DFT results

DFT-PBEsol gives a neutral Ge vacancy in GeSi3O8 (space group P2/m) (48-atom cell) (remark: doubtful: the moment doesn't fit the electron count, so bands are partly filled on this k-mesh) a total spin magnetic moment of the cell of 2.974 μ_B and a highest spin magnetic moment among all atomic sites of 0.299 μ_B.
DFT-PBEsol predicts that a neutral tungsten monovacancy ($\mathrm{V_{W}}$) (site 2 of 2) in W$_3$MoTe$_8$ (space group P$\bar{6}$m2) (simulation box of 36 atoms) (remark: doubtful) has a total spin magnetic moment of the cell of 0.254 μ_B and a highest spin magnetic moment among all atomic sites of 0.106 μ_B.